Simulation summary

| compound | space group | case | theory | remark | theoretical smallest direct gap [eV] |
|---|---|---|---|---|---|
| CaO2 | Pna21 | -1% biaxial strain in the (001) plane | DSH | - | 8.293 |
| KRbS₅ | Cm, monoclinic | P = 1.5 GPa | DFT-PBEsol | - | 1.314 |
| Ag₂BeGeS₄ | I-4, tetragonal | shear strain of +2.25% between the [110] and [001] directions | DFT-HSE06 | - | 2.695 |
| AuNaBaF₆ | C2, monoclinic | - | r²SCAN+D3(BJ) | - | 2.334 |
| In₂RbClBr₂ | I4/mmm, tetragonal | using the KIn₂ClBr₂ cell parameters | DFT-r2SCAN | - | 1.900 |
| BaSrAg2S2Se | Cm | at 3 GPa | SCAN | - | 1.392 |
| Tl₂H₂I₃Br | Fmm2, orthorhombic | -0.5% (001) biaxial strain | DFT-HSE06 | - | 2.872 |
| ordered AsSeBr₀.₇₅Cl₀.₂₅ | Cm, monoclinic | - | HISS | - | 1.904 |
| Ag₂P₂O₇ | C2/m, monoclinic | shear strain of +2.25% between the [001] and [010] directions | DFT-r2SCAN | doubtful: the gap is so narrow that the bands may be crossed or inverted | 0.251 |
| Rb2Li2SeTe | P4mm | on the lattice of K2Li2SeTe | DFT-HSE06 | - | 3.431 |
| AlLiS₂ | R-3m, rhombohedral | using the LiRhS₂ cell parameters | TPSSh | - | 3.844 |
| AsP₃ | R3, rhombohedral | - | PBE0 | - | 2.775 |